{"compound": "Ga₂IrMn", "space_group": "I4/mmm, #139", "method": "r²SCAN", "largest atomic moment [μB]": 3.65, "magnetisation [T]": 0.00, "size of the spin polarisation at Fermi level [%]": 0.00, "lead of parallel spins over the best other order [meV per magnetic atom]": -207}
{"compound": "Ti₁₄Mg₅Li₃Si₂O₃₂", "space_group": "P1, #1", "method": "r2SCAN+U", "remark": "the magnetic order is undecided", "largest atomic moment [μB]": 0.72, "lead of parallel spins over the best other order [meV per magnetic atom]": -25}
{"compound": "Sc₄HC₂SbO", "space_group": "P6₃mc, #186", "method": "r²SCAN", "remark": "the magnetic order is undecided", "largest atomic moment [μB]": 0.06, "magnetisation [T]": 0.01, "size of the spin polarisation at Fermi level [%]": 59}
{"compound": "Ti9Ta3Pd16", "space_group": "P4/mmm", "method": "r²SCAN", "largest atomic moment [μB]": 1.00, "magnetisation [T]": 0.00, "size of the spin polarisation at Fermi level [%]": 0.00, "lead of parallel spins over the best other order [meV per magnetic atom]": -70.8}
{"compound": "VSr₂BaO₅", "space_group": "I4/mcm, #140", "method": "r²SCAN", "remark": "the magnetic order is undecided", "largest atomic moment [μB]": 0.69, "magnetisation [T]": 0.00, "lead of parallel spins over the best other order [meV per magnetic atom]": 0.0}
{"compound": "Fe₁₁TiDy", "space_group": "Imm2, #44", "method": "r²SCAN", "remark": "4f moments left out", "largest atomic moment [μB]": 2.90, "magnetisation [T]": 1.71, "size of the spin polarisation at Fermi level [%]": 46, "experimental value": "Fe11TiDy (phase not stated): saturation moment per atom 0.7 μB (4.2 K)"}
{"compound": "CoNiSn", "space_group": "P63/mmc", "method": "r²SCAN", "largest atomic moment [μB]": 1.66, "magnetisation [T]": 0.00, "size of the spin polarisation at Fermi level [%]": 0.00, "lead of parallel spins over the best other order [meV per magnetic atom]": -54}
{"compound": "Co₂Mn₃", "space_group": "R3̄m, #166", "method": "OFR2", "largest atomic moment [μB]": 1.98, "magnetisation [T]": 0.00, "size of the spin polarisation at Fermi level [%]": 0.00, "lead of parallel spins over the best other order [meV per magnetic atom]": -64}